Simulation summary

## F-covered monoclinic HfO2(-111), 18.3 F atoms/nm², reaction Hf* + 4 F* + 4 H2O(g) → Hf vacancy + Hf(OH)4(g) + 4 HF(g) at a top Hf atom (originally bonded to 6 F; already out on the surface, 6.3 Å from its lattice site), on a reconstructed surface, cell area 1.31 nm²
ωB97M-V//r2SCAN+rVV10 results
remark: r2SCAN+rVV10 missed its lab check on which materials etch; the surface has many rebuilt forms, and lower ones may exist; the surface is metastable, as it has a lower form
overall reaction energy per atom removed: 4.71 eV

## chlorinated m-HfO2(-111), Cl areal density 9.2 × 10¹⁴ cm⁻², reaction Hf* + 4 Cl* + CNCH3(g) → Hf vacancy + HfCl4(CNCH3)(g) at a top Hf atom (originally bonded to 4 O and 3 Cl), 1.31 nm² supercell
r2SCAN+rVV10 results
remark: not checked against measurements; includes the strain of a crowded layer; may include a rearrangement of the surface
overall reaction energy per atom removed: 0.66 eV

## β-ZrF4(100) with one added ZrF4 unit, reaction Zr* + 4 F* + 4 SiI4(g) → ZrI4(g) + 4 SiFI3(g) at the added Zr atom (originally bonded to 6 F), 1.54 nm² supercell
rev-vdW-DF2//r2SCAN+rVV10 results
remark: r2SCAN+rVV10 missed its lab check on which materials etch
overall reaction energy per atom removed: 0.65 eV

## CdF2 bulk phase [Fm-3m], etch reaction CdF2(s) + NH3(g) → CdF2(NH3)(g)
RPBE//r2SCAN+rVV10 results
remark: only r2SCAN+rVV10 has a lab check's verdict
overall reaction energy per atom removed: 0.96 eV

## InF3 surface with (01-12) orientation, reaction In* + 3 F* + 2 THF(g) → In vacancy + InF3(THF)2(g) at a top In atom (originally bonded to 6 F), 1.17 nm² supercell
r2SCAN+rVV10 results
remark: not checked against measurements
overall reaction energy per atom removed: 2.62 eV

## SnF4 surface with (001) orientation, reaction Sn* + 4 F* + 4 Si(CH3)3(OCH3)(g) → Sn vacancy + Sn(OCH3)4(g) + 4 SiF(CH3)3(g) at a top Sn atom (originally bonded to 6 F), 1.65 nm² supercell
r2SCAN+rVV10 results
remark: this method missed its lab check on which materials etch
overall reaction energy per atom removed: 3.64 eV

## sixfold-coordinated site on the α-AlF3 (01-12) surface, reaction Al* + 3 F* + 2 HI(g) → Al vacancy + AlFI2(g) + 2 HF(g) at a top Al atom (originally bonded to 6 F), 1.92 nm² supercell
rev-vdW-DF2//r2SCAN+rVV10 results
remark: r2SCAN+rVV10 missed its lab check on which materials etch
overall reaction energy per atom removed: 5.50 eV

## CuCl bulk phase [F-43m], etch reaction CuCl(s) + Hhfac(g) → Cu(hfac)(g) + HCl(g)
ωB97M-V//r2SCAN+rVV10 results
remark: only r2SCAN+rVV10 has a lab check's verdict
overall reaction energy per atom removed: 2.39 eV

## fluorinated rutile SnO2(110), with 9.3 F per nm², reaction Sn* + 4 F* + 3 HBr(g) → Sn vacancy + SnFBr3(g) + 3 HF(g) at a top Sn atom (originally bonded to 5 O and 1 F), 1.29 nm² cell
RPBE//r2SCAN+rVV10 results
remark: r2SCAN+rVV10 missed its lab check on which materials etch; sensitive to the slab's thickness
overall reaction energy per atom removed: 1.06 eV

## ScF3(100) at its sixfold site, reaction Sc* + 3 F* + 3 CH3OH(g) → Sc vacancy + Sc(OCH3)3(g) + 3 HF(g) at a top Sc atom (originally bonded to 6 F), 1.62 nm² cell
HSE06-D3(BJ)//r2SCAN+rVV10 results
remark: r2SCAN+rVV10 missed its lab check on which materials etch; includes a rearrangement of the surface; the vacancy's form may be peculiar to r2SCAN+rVV10
overall reaction energy per atom removed: 6.59 eV

## LaCl3 surface with (10-10) orientation, reaction La* + 3 Cl* + 3 HI(g) → La vacancy + LaI3(g) + 3 HCl(g) at a top La atom (originally bonded to 8 Cl), 1.96 nm² supercell
HSE06-D3(BJ)//r2SCAN+rVV10 results
remark: r2SCAN+rVV10 missed its lab check on which materials etch
overall reaction energy per atom removed: 5.06 eV

## α-PdCl2(110), reaction Pd* + 2 Cl* + HBr(g) → Pd vacancy + PdClBr(g) + HCl(g) at a top Pd atom (originally bonded to 4 Cl), 1.55 nm² cell
r2SCAN+rVV10 results
remark: this method missed its lab check on which materials etch; another spin state is close in energy
overall reaction energy per atom removed: 4.96 eV